Calculated properties

| Formula | Space group | measured | Functional | Remark | Theoretical band-gap energy [eV] |
|---|---|---|---|---|---|
| tetragonal CsF2 | I4/mmm, no. 139 | - | HSE06 | - | 4.41 |
| cubic ordered K0.25Li0.75CaCl3 | Im-3, no. 204 | - | HSE06 | - | 6.79 |
| orthorhombic Ca3In2Bi4 | Pnnm, no. 58 | - | HSE06 | - | 0.00 |
| cubic LiTaIrAl | F-43m, no. 216 | - | HSE06 | - | 1.06 |
| cubic Li5InBr8 | F-43m, no. 216 | - | HSE06 | - | 2.70 |
| orthorhombic GaCr2V2Se8 | Imm2, no. 44 | - | HSE06 | - | 0.25 |
| InAsS3 | Cmc21 | - | HSE06 | - | 1.50 |
| cubic FeIrP | F-43m, no. 216 | - | r2SCAN | - | 0.00 |
| MnRhAsO6 | P-31c | - | r2SCAN+U | - | 0.00 |
| monoclinic C11H8O3 | C2/c, no. 15 | - | HSE06 | - | 3.01 |
| monoclinic Sr3Ga2Ge4 | C2/m, no. 12 | - | r2SCAN | - | 0.00 |
| rhombohedral Li7NbO6 | R3, no. 146 | - | HSE06 | - | 5.36 |
| orthorhombic Y3InSe6 | Cmc21, no. 36 | - | HSE06 | - | 2.31 |
| monoclinic CsPrTiS4 | P21/m, no. 11 | - | HSE06 | 4f levels left out | 3.10 |
| monoclinic Al2O3 | C2/m, no. 12 | band gap = 7.4 eV (θ) | HSE06 | - | 6.58 |
| tetragonal CuMnIO6 | P42nm, no. 102 | - | r2SCAN | - | 0.29 |